| Formula | Case | Theory | Remark | Result |
|---|---|---|---|---|
| t-HfO2 | lithium on the hafnium site (LiHf) | r2SCAN with HSE06 band edges | not converged with the cell's size; such peaks were too low in GaN | PL band maximum ħω_max for radiative capture of a CBM electron in charge state +2 3.10 eV |
| glassy SiO2 of low density | reaction Si-O + H2 → Si-H + H-O of one molecule with one Si-O bond, at one 1.62 Å bond picked for a low transition state, with the attacked Si bonded to 4 O, and the leaving O to 2 Si at an angle of 129° to the bond, with the molecule beside it, before it reacts | r2SCAN+rVV10 | the glass is a bond-switching model | interatomic distance from the attacked Si center to the leaving-group O 1.62 Å; separation between the Si under attack and the incoming molecule's attacking H 3.29 Å; distance d(H–H) between the molecule's attacking atom and the atom being transferred 0.75 Å; interatomic distance between the departing O and the migrating H 3.20 Å |